Computed values

When orthorhombic FePaF6 in Immm is calculated with r2SCAN+U, the field gradient Vzz (Fe) is 20.8 ×10²¹ V/m² and the field gradient's asymmetry (Fe) is 0.06. When Ca4CrN4 in Pnma is calculated with DFT (r2SCAN), the field gradient Vzz (Cr) is 12.7 ×10²¹ V/m², the field gradient's asymmetry (Cr) is 0.34, the quadrupole coupling size (Cr) is 46.2 MHz and the highest NQR line (Cr) is 23.5 MHz.